Simulation summary

- In3PO4 (space group No. 1): r²SCAN magnetic moment 0.00 μB/atom
- ReZr2Mg (space group No. 225): GGA-PBE magnetic moment 0.00 μB/atom